Simulation summary

DFT-PBE gives orthorhombic ordered NiGe0.5Si0.5 [Pmc2_1, no. 26] (sheared by +4.5% between the [010] and [001] axes) a mean nearest-neighbour (NN) spacing of 2.314 Å, a d_min(Si–first shell) of 2.262 Å and a largest Si–ligand distance in the first coordination shell of 2.807 Å.
vdW-DF-cx predicts that orthorhombic ordered Hf0.25Zr0.75O2 [Pmm2, no. 25] (remark: doubtful: it includes the strain energy of another functional's geometry) has a ΔH_f of -3.70 eV atom⁻¹.
DFT (LDA) predicts that hexagonal WSTe [P-6m2, no. 187] ([11-20] axis strained by +3.6%, remaining dimensions unchanged) has a computed band gap of 0.00 eV.
DFT-PBE gives tetragonal niobium oxide arsenate [P4/nmm, no. 129] (uniaxial strain ∥ [110]: +1%) an average transverse strain of -0.401 %.
DFT (LDA) gives trigonal Sc3B5N8 [P3m1, no. 156] (remark: doubtful: it includes the strain energy of another functional's geometry) a ΔH_f of -0.71 eV atom⁻¹.
DFT-PBE gives L12 MnPd3 [Pm-3m, no. 221] a Θ_D (elastic) of 319.5 K.
EAM (force field) gives FePtNi2 [Pmma] (-1.5% biaxial strain in the (100) plane) a strain energy of 4.533 meV per atom and a half-trace of the in-plane stress tensor (compression negative) of -4.224 GPa.
DFT-PBEsol predicts that trigonal Li2RhGaO4 [P-3m1, no. 164] has a ΔH_f of -1.48 eV atom⁻¹.